{"formula": "interstitial H in a non-crystalline In-Ga-Zn mixed oxide (In:Ga:Zn = 2:1:2 by moles of metal)", "case": "161-atom sample no. 5", "xc": "HSE06 (relaxed in HSE06)", "remark": "a learned potential made the glass; the activation energy is too high, to judge by measurements", "migration energy for long-range transport measured from the global-minimum site, charge state +1 [eV]": 1.44}